Computed values

DFT-PBEsol predicts that the Ga_Ge defect in diamond-cubic Ge (charge -1) (remark: the host's gap nearly or wholly closes in this functional) has a stretching force constant between Ga and Ge (the 4 nearest Ge) of 6.7 eV/Å².